First-principles data

DFT (r2SCAN) predicts that a (1 0 0) slab of BaPdTe (I4$_{1}$md) (9.2 Å thick film) has a mean distance to the nearest neighbour of 2.858 Å, a distance between the film's outermost nuclei of 7.469 Å and a shortest distance between two atoms of 2.585 Å.
HSE12 gives a (0 1 0) slab of YInSe$_{3}$ (P2$_{1}$/m) (4.1 Å thick film) a calculated smallest direct gap of 2.942 eV.
WC gives a (11$\bar{2}$0) slab of Mg$_{8}$LaSb$_{6}$ (R$\bar{3}$) (8.1 Å thick film) a work function of 3.78 eV.
PET-OMat-S (machine-learned potential) predicts that Ta6W5Al (Immm) has an energy of formation of -0.11 eV per atom.
LDA+U predicts that a (10$\bar{1}$0) slab of BaTiV$_{2}$O$_{8}$ (P$\bar{3}$m1) (9.5 Å thick film) (remark: doubtful: it includes the strain energy of another functional's geometry) has a surface energy of 1.20 J/m².
MACE-MPA-0 (machine-learned potential) predicts that P substituting for N (site 4 of 4) in In2Ga3AlN6 (R3) (1 in 12) has a substitution energy of 1.33 eV.
r2SCAN+SOC predicts that a (10$\bar{1}$0) slab of Ba$_{2}$PdSn$_{6}$ (P$\bar{3}$m1) (11.9 Å thick film) has a surface energy of 0.35 J/m².
hybrid DFT (HSE06) gives neutral $\mathrm{H_{i}}$ in HfTi$_{2}$N$_{3}$ (P$\bar{1}$) (24-atom supercell, referenced to the pure elements) (remark: doubtful: it includes the strain energy of another functional's geometry) a defect formation energy of 2.00 eV.
hybrid DFT (HSE06) gives a (0001) slab of gold (R$\bar{3}$m) (21.4 Å thick film) a density of states within about 0.2 eV of the Fermi level of 0.268 states/eV per atom.
r2SCAN+SOC predicts that WMo2Ru3 (P-6m2) has an energy of formation of 0.11 eV per atom.
DFT (PBEsol) predicts that the (001) surface of Au5Ag6Zn (Immm) (6.0 Å film) (remark: doubtful) has a density of states within about 0.2 eV of the Fermi level of 0.327 states/eV per atom.
DFT (r2SCAN) gives $\mathrm{Na_{Si}}$ in stishovite (silica) (25% Na doping) a net spin moment of the cell of 3 μB and a largest spin moment on one atom of 0.712 μB.
r2SCAN+SOC predicts that neutral $\mathrm{As_{Si}}$ in Ti$_{2}$SiAs$_{3}$ (P$\bar{4}$m2) (48 atoms/cell) has a density of states within about 0.4 eV of the Fermi level of 0.317 states/eV per atom.
r2SCAN+SOC gives the (001) surface of Mg3IrCu (Cmcm) (8.9 Å film) a calculated band gap of 0.00 eV.
r2SCAN+D3(BJ)-ATM gives a (1 0 0) slab of Cs$_{3}$AuGe$_{4}$ (Pmmn) (10.7 Å thick film) an electron affinity of 2.17 eV.
vdW-DF-C09 gives a neutral Se-on-S antisite in Ge4SSe3 (Pc) (32-atom cell, from the pure elements) (remark: doubtful: it includes the strain energy of another functional's geometry) a defect formation energy of 0.44 eV.